Calculations on a neutral selenium-on-silicon antisite (Se_Si) in tetragonal Na2BaSiSe4 in No. 121 (32-atom supercell, elemental reference states) with rev-vdW-DF2 (remark: doubtful: it includes the strain energy of another functional's geometry) yield an E_form of 2.80 eV.
With PBEsol, we obtain for a (010)-oriented monoclinic AgCdInSe3 surface in No. 8 (film thickness 4.3 Å) a valence band maximum below the vacuum level of 5.41 eV.
With HSE12, we obtain for a (100)-oriented orthorhombic PtSnS surface in No. 29 (film thickness 6.1 Å) a conduction band minimum below the vacuum level of 4.38 eV.
Calculations on a (10-10)-oriented rhombohedral SrMg2Ag2Sn2 surface in No. 166 (film thickness 6.8 Å) with LDA (remark: doubtful: it includes the strain energy of another functional's geometry) yield a γ_surf of 1.14 J m⁻².
Calculations on a neutral vacancy on the bismuth sublattice (V_Bi) (site 3 of 3) in monoclinic Ge4Bi3InTe10 in No. 6 (36-atom supercell, elemental reference states) with r2SCAN+rVV10 yield an E_form of 0.80 eV.
With r²SCAN, we obtain for a neutral vacancy on the selenium sublattice (V_Se) (next to 2 Ti and 1 Zr) in a sheet of ordered Zr0.25Ti0.75Se2 (periodic cell with 36 atoms) (remark: doubtful: the moment doesn't fit the electron count, so bands are partly filled on this k-mesh) a net spin magnetisation per cell of 1.003 Bohr magnetons and a highest spin moment of any atom of 0.264 Bohr magnetons.
Calculations on a neutral niobium-on-aluminum antisite (Nb_Al) (next to 6 Al and 6 Nb) in hexagonal TiNbAlN in No. 187 (periodic cell with 32 atoms) with r²SCAN (remark: doubtful: the cell, or its vacuum, may be too small for this result) yield a mean radial displacement of the defect's first coordination shell (positive outward) of 0.023 angstrom.
Calculations on Sn substituting for Cr in AlB2-type CrB2 in P6/mmm (1 in 8) with r²SCAN yield an a-axis lattice constant of 2.998 angstrom, a c of 3.199 angstrom, an average distance from the impurity site to the 12 nearest atoms of 2.436 angstrom and a ΔV_atom/V_atom of 6.039 %.
With HSE06, we obtain for a neutral silver-on-selenium antisite (Ag_Se) in cubic Pd2AgSe4 in No. 227 (56-atom supercell, elemental reference states) (remark: doubtful: it includes the strain energy of another functional's geometry) an E_form of 0.53 eV.
Calculations on a (100)-oriented tetragonal Sc4CNO2 surface in No. 139 (film thickness 9.0 Å) with HISS yield a theoretical energy band gap of 0.00 eV.
Calculations on a (100)-oriented tetragonal ordered Rb0.5Li0.5Cl surface in No. 129 (film thickness 7.1 Å) with WC (remark: doubtful: it includes the strain energy of another functional's geometry) yield a γ_surf of 0.30 J m⁻².
With r²SCAN, we obtain for a neutral vacancy on the palladium sublattice (V_Pd) in hexagonal ZrPd2Sb in No. 194 (periodic cell with 32 atoms) a mean radial displacement of the defect's first coordination shell (positive outward) of -0.089 angstrom and a maximum change in position of a host atom of 0.212 angstrom.